| Formula | Symmetry | Case | Functional | Result |
|---|---|---|---|---|
| theta-Al$_2$O$_3$ | - | uniaxially strained by +0.8% along [100] | rigid-ion Morse (force field) | strain energy per atom 0.259 meV/atom; uniaxial stress σ (positive in tension) 1.129 GPa |
| tetragonal SrWO$_4$ | - | +1.5% strain along [110], no Poisson relaxation | PBEsol | strain energy per atom 1.290 meV/atom; uniaxial stress σ (positive in tension) 1.855 GPa |
| rhombohedral RhAl$_3$S$_6$ (rhodium aluminum sulfide) | R$\bar{3}$, No. 148 | uniaxially strained by +0.8% along [0001] | LDA | strain energy per atom 0.317 meV/atom; uniaxial stress σ (positive in tension) 0.772 GPa |
| monoclinic ZnV$_2$O$_6$ (zinc vanadium oxide) | C2, No. 5 | (100) in-plane biaxial strain of +1.5%, no out-of-plane cell relaxation | PBEsol | strain energy per atom 3.412 meV/atom; average in-plane stress (tensile positive) 2.699 GPa |
| ferroelectric orthorhombic HfO$_2$ | - | uniaxially strained by -1.5% along [001] | r2SCAN | strain energy per atom 2.945 meV/atom; uniaxial stress σ (positive in tension) -5.435 GPa |
| cubic Sc$_4$PSe$_3$ | Pm$\bar{3}$m, No. 221 | ε$_{biax}$ = +2% in the (111) plane | r2SCAN | strain energy per atom 7.559 meV/atom; average in-plane stress (tensile positive) 2.976 GPa |
| monoclinic Tl$_2$BaSn$_2$Te$_4$ (thallium barium tin telluride) | C2/m, No. 12 | uniaxially strained by -3% along [010] | r²SCAN+rVV10 | strain energy per atom 4.431 meV/atom; uniaxial stress σ (positive in tension) -1.347 GPa |
| Ba3Sb2O8 | R-3m | +1.2% biaxial strain in the (0001) plane | LDA | strain energy per atom 1.308 meV/atom; average in-plane stress (tensile positive) 1.248 GPa |
| monoclinic Al$_2$InGa$_2$As$_5$ (aluminum indium gallium arsenide) | Cm, No. 8 | ε$_{biax}$ = +2.4% in the (010) plane | r2SCAN | strain energy per atom 12.62 meV/atom; average in-plane stress (tensile positive) 3.433 GPa |
| orthorhombic GeTe$_2$ | Pbcn, No. 60 | sheared by +4.5% between the [100] and [001] axes | r2SCAN | strain energy per atom 4.762 meV/atom; shearing stress (τ) 1.102 GPa |
| MgScCu2 | Fm-3m | +2% biaxial strain in the (111) plane, other dimensions held | SevenNet-l3i5 (machine-learned potential) | strain energy per atom 8.151 meV/atom; average in-plane stress (tensile positive) 3.860 GPa |
| hexagonal Mg$_3$ZnO$_4$ (magnesium zinc oxide) | P$\bar{6}$m2, No. 187 | uniaxially strained by +1% along [11$\bar{2}$0] | PET-OMAD-S (machine-learned potential) | strain energy per atom 0.273 meV/atom; uniaxial stress σ (positive in tension) 0.801 GPa |
| tetragonal Mg$_3$BN$_3$ | P4/mmm, No. 123 | uniaxially strained by +1.2% along [110] | rSCAN | strain energy per atom 0.622 meV/atom; uniaxial stress σ (positive in tension) 1.684 GPa |
| orthorhombic LaScO$_3$ | - | +2.4% strain along [010], no Poisson relaxation | PET-MAD-S 1.6 (machine-learned potential) | strain energy per atom 5.328 meV/atom; uniaxial stress σ (positive in tension) 5.202 GPa |
| c-Zr3N4 | I-43d | +2% biaxial strain in the (001) plane | r2SCAN | strain energy per atom 9.693 meV/atom; average in-plane stress (tensile positive) 6.364 GPa |
| tetragonal NaAgCdGeSe$_4$ | I$\bar{4}$, No. 82 | uniaxially strained by -0.5% along [100] | r2SCAN | strain energy per atom 0.051 meV/atom; uniaxial stress σ (positive in tension) -0.118 GPa |
| monoclinic YHOSe | P2$_1$/m, No. 11 | ε$_{biax}$ = -4.5% in the (001) plane | WC | strain energy per atom 29.12 meV/atom; average in-plane stress (tensile positive) -6.380 GPa |
| rhombohedral GeSi$_6$C | R3m, No. 160 | uniaxially strained by +2.4% along [1$\bar{1}$00] | HSE06 | strain energy per atom 5.369 meV/atom; uniaxial stress σ (positive in tension) 3.979 GPa |
| cubic IrPS | P2$_1$3, No. 198 | uniaxially strained by +1.2% along [001] | PBEsol | strain energy per atom 2.840 meV/atom; uniaxial stress σ (positive in tension) 5.049 GPa |
| tetragonal Cs$_4$TlCl$_5$ (cesium thallium chloride) | I4, No. 79 | uniaxially strained by -2.4% along [100] | SevenNet-l3i5+D3(BJ) (machine-learned potential) | strain energy per atom 1.066 meV/atom; uniaxial stress σ (positive in tension) -0.364 GPa |
| tetragonal Ga$_3$BP$_4$ | P$\bar{4}$m2, No. 115 | ε$_{biax}$ = +0.75% in the (001) plane | rSCAN | strain energy per atom 1.213 meV/atom; average in-plane stress (tensile positive) 1.469 GPa |
| tetragonal MgGeP$_2$ | I$\bar{4}$2d, No. 122 | sheared by +2.25% between the [100] and [001] axes | PBEsol+D3(BJ) | strain energy per atom 1.517 meV/atom; shearing stress (τ) 1.007 GPa |
| tetragonal Cd$_2$STe | P$\bar{4}$m2, No. 115 | uniaxially strained by +2.4% along [100] | LDA | strain energy per atom 2.274 meV/atom; uniaxial stress σ (positive in tension) 1.131 GPa |
| monoclinic NaSr$_2$LaSe$_4$ (sodium strontium lanthanum selenide) | P2/m, No. 10 | ε$_{biax}$ = -0.5% in the (001) plane | MS1 | strain energy per atom 0.475 meV/atom; average in-plane stress (tensile positive) -0.389 GPa |